According to BLYP, a neutral Al-on-Sb antisite defect (AlSb) (site 8 of 8) in ordered In0.375Al0.625Sb (space group Pm) (cell size N_atoms = 32) has a calculated largest Eg near the Fermi energy of 0.305 eV and a calculated E_LUMO − E_HOMO of 0.000 eV.
According to PBE, the (010) surface of orthorhombic PtSi (space group Pnma) (7.3 Å film) has a surface energy σ of 1.4 J/m2.
At the PBEsol level, a (11-20) slab of HfZrNbN3 (space group P3m1) (slab thickness = 4.8 Å) shows a surface energy σ of 2.8 J/m2.
At the PBEsol level, a (001) slab of MgTa2O6 (space group P42/mnm) (slab thickness = 9.2 Å) shows an electron affinity (EA) of 5.0 eV.
According to RPBE, a (001) slab of Co (space group Fm-3m) (slab thickness = 3.5 Å) has a magnetic moment of 1.8 μ_B/atom.
At the HSEsol level, ordered Ba0.5Sr0.5TiO3 (space group R3m) shows a calculated largest Eg near the Fermi energy of 3.575 eV and a calculated E_LUMO − E_HOMO of 3.575 eV. Measurements on Ba0.5Sr0.5TiO3 (alloy, Pm-3m) find an optical gap of 3.96 eV (film).
According to SCAN, a Fe-on-Ru substitution (FeRu) in LaRuSi (space group P4/nmm) (substitution level 1/8) (remark: doubtful: it includes the strain energy of another functional's geometry) has a ΔE_sub of 1.2 eV.
At the HSE06@PBE level, the (010) surface of Pb2O3 (space group P21/c) (5.8 Å film) shows an electron affinity (EA) of 4.3 eV.
At the PBE level, the (010) surface of Os2P2NCl (space group Pc) (16.8 Å film) shows a calculated band gap of 0.0 eV.
According to PBEsol, a neutral In-on-Sc antisite in InScO3 (space group R32) (40-atom cell, from the pure elements) has a defect formation enthalpy ΔHf of 4.9 eV.
According to LDA, a (11-20) slab of CuPt-ordered In0.5Ga0.5P (space group R3m) (slab thickness = 7.9 Å) has a calculated lowest direct band-gap energy E_dir of 0.943 eV. As measured, bulk In0.5Ga0.5P (CuPt-ordered, R3m) has a band gap of 1.85 eV (298 K, ordered alloy, smallest gap observed).
At the LDA level, an In-on-Pd substitution (InPd) in Co3Pd (space group Pmm2) (substitution level 1/8) shows a DOS within ~0.4 eV of EF of 0.976 states/eV per atom, a degree of spin polarisation around EF of -55.85 %, a cell spin magnetic moment of 40.89 μ_B and a max. atomic spin moment ms of 1.718 μ_B.
At the optB88-vdW level, a (010) slab of BaGa2As2 (space group P21/c) (slab thickness = 20.2 Å) shows an ionization potential (IP) of 4.2 eV.
At the PBE level, an Al-on-Zn substitution (AlZn) (site 2 of 4) in ordered Cd0.5Zn0.5Se0.125Te0.875 (space group Pm) (12.5% Al doping) shows a length of lattice vector a of 10.71 Å, a unit-cell parameter b of 4.515 Å, a cell parameter along the c axis of 10.74 Å, a mean distance between the dopant and its 4 nearest neighbours of 2.713 Å and a volume change per atom of 1.314 %.
According to PET-MAD-S 1.6 (machine-learned potential), FeNiB2 (space group P21/m) has a cell volume per atom of 8 Å³/atom.
At the PET-MAD-S 1.6 (machine-learned potential) level, TiMoSi (space group Ima2) shows a bulk modulus B0 of 168 GPa.
At the r2SCAN level, a (001) slab of ε-Ti2N (space group P42/mnm) (slab thickness = 7.5 Å) shows a vacuum work function of 3.1 eV.
At the r2SCAN level, a (010) slab of Al2InGa3Sb6 (space group Cm) (slab thickness = 13.1 Å) shows an average nearest-neighbor distance of 2.665 Å, a film thickness measured between the outermost atomic centers of 11.91 Å and a minimum nearest-neighbour distance of 2.635 Å.
At the PBE level, a (11-20) slab of TiAl4 (space group R-3m) (slab thickness = 7.3 Å) shows a vacuum work function of 3.8 eV.
According to WC, a (001) slab of B1 HfC (slab thickness = 4.7 Å) has a calculated band gap of 0.0 eV.
At the PET-OMat-S (machine-learned potential) level, Be2Co4GaGe (space group R-3m) (remark: without LO-TO splitting) shows a highest phonon wavenumber at q = 0 (without LO–TO splitting) of 393 1/cm.
At the HSE06 level, the (010) surface of Pb5S4Te (space group C2/m) (8.6 Å film) shows an electron affinity (EA) of 3.3 eV.
According to LDA, the (11-20) surface of SnSiC2 (space group R3m) (5.0 Å film) has an electron affinity (EA) of 4.9 eV.
According to HSEsol, YScTaNbO8 (space group P2) (remark: doubtful: it includes the strain energy of another functional's geometry) has an excess enthalpy over a mechanical mixture of P2 YScTa2O8 and P2 YScNb2O8 of 1.168 meV per atom.